formula	space group	system	functional	remark	result
hexagonal SiSn	#186	-	r²SCAN	-	lowest zone-centre optic mode frequency (negative when imaginary) 52.90 cm⁻¹
rhombohedral Au2SbSe	#166	-	GGA-PBEsol	-	N(E) within ~0.2 eV of EF 0.429 states/eV per atom; mean magnitude of the group velocity on the Fermi surface 8.525 10⁵ m/s
tetragonal LaZrPd6	#123	-0.75% uniaxial strain along [100]	r²SCAN	-	N(E) within ~0.2 eV of EF 0.173 states/eV per atom; E_strained − E_unstrained 0.483 meV atom⁻¹; uniaxial tensile stress (negative in compression) -1.196 GPa
TiNbRh6In4	Fmmm	-	HSE	-	computed bandgap energy 0.0 eV
rhombohedral MgIrF6	#148	-	r²SCAN	-	net spin moment 0.1 Bohr magnetons per atom
Ba2Cd2As2O	I4/mmm	-	MS-PBEl	-	computed bandgap energy 0.0 eV
BaSrLi2S2F2	P4mm	-	r²SCAN	-	electron effective mass 0.59 m0
rhombohedral Al2PAs	#160	-0.8% biaxial strain in the (10-10) plane	G0W0+BSE	-	refractive index n at 589 nm with electron-hole interaction 3.173
monoclinic C5H10N2O6	#4	at 6 GPa	LDA	-	computed bandgap energy 4.6 eV
orthorhombic Mg2PN3	#36	-2.4% biaxial strain in the (100) plane	mBEEF	-	electron effective mass 0.42 m0
Sc5FeAg4	P4/mmm	-	r2SCAN-L	-	N(E) within ~0.2 eV of EF 0.799 states/eV per atom
HfZrTi2Ge8	Pmm2	-	r²SCAN	-	N(E) within ~0.4 eV of EF 0.327 states/eV per atom
Ru2CoPt4Ag	P4/mmm	-	GGA-PBEsol	-	net spin moment 0.5 Bohr magnetons per atom
hexagonal LiFeSe2	#186	-	GGA-PBEsol	-	D_calc 5.642 g/cm^3; ⟨dNN⟩ 2.458 angstrom; lattice parameter a 3.554 angstrom; unit cell dimension c 11.88 angstrom; shortest interatomic distance involving Fe 2.392 angstrom
monoclinic KAlTe2	#15	-	GGA-PBEsol	-	ΘD (elastic) 134.8 K
Sc4NO3	Pm-3m	-	SevenNet-l3i5 (machine-learned potential)	-	lowest zone-centre optic mode frequency (negative when imaginary) 175.5 cm⁻¹
trigonal W2VSnTe8	#156	-	r2SCAN+rVV10	doubtful	ΔEf 0.0 eV atom⁻¹
triclinic C10H12O8	#2	at 3 GPa	rVV10	doubtful	electron effective mass 4.31 m0
tetragonal Ti5Co3	#123	-	LDA	-	computed bandgap energy 0.0 eV
CoPt5Cu4	P4/mmm	-	EAM (force field)	-	elastic stiffness coefficient c44 84.67 GPa; ν_VRH 0.375; vL (polycrystal) 4.055 km/s; shear sound speed (polycrystalline) 1.816 km/s; ΘD (elastic) 260.6 K
Ba4TiRu3O12	R-3m	-	MACE-MPA-0 (machine-learned potential)	-	elastic stiffness coefficient c44 29.45 GPa; ν_VRH 0.322; vL (polycrystal) 5.059 km/s; shear sound speed (polycrystalline) 2.594 km/s; ΘD (elastic) 358.3 K
Hf2Pt2GaBi	Pmn21	-	HSE	-	computed bandgap energy 1.2 eV
tetragonal RePd5Ge	#123	-	PET-OMat-S (machine-learned potential)	-	lowest zone-centre optic mode frequency (negative when imaginary) 98.03 cm⁻¹
hexagonal Zr6GeSb2	#189	P-62m order with 42% unlike pairs	AM05	-	N(E) within ~0.4 eV of EF 0.630 states/eV per atom
monoclinic Ni2AgAl5	#3	-	v2-sregTM	-	N(E) within ~0.2 eV of EF 0.323 states/eV per atom
cubic TaTiW2	#221	-	PET-OMat-S (machine-learned potential)	-	mean atomic volume 17 Å³ per atom
tetragonal Co2PtGeSi2	#123	on the lattice of Co2NiGeSi2	GGA-PBEsol	-	⟨dNN⟩ 2.374 angstrom; mean distance between the platinum site and the 8 closest atoms 2.578 angstrom
Tl2TaSCl5	I4mm	-	HSE	-	lattice parameter a 6.928 angstrom; unit cell dimension c 10.76 angstrom; D_calc 5.140 g/cm^3; ⟨dNN⟩ 2.611 angstrom
monoclinic Mo3Te2S2	#12	-	r²SCAN	-	N(E) within ~0.2 eV of EF 0.604 states/eV per atom
tetragonal BeZn4Se5	#82	on the lattice of BeCd4Se5	r²SCAN	-	electron effective mass 0.12 m0
tetragonal CaScSn6	#123	-	r²SCAN	-	mean atomic volume 25 Å³ per atom
orthorhombic Hf4FeCu3	#47	+1.6% biaxial strain in the (001) plane	GGA-PBEsol	-	mean atomic volume 16 Å³ per atom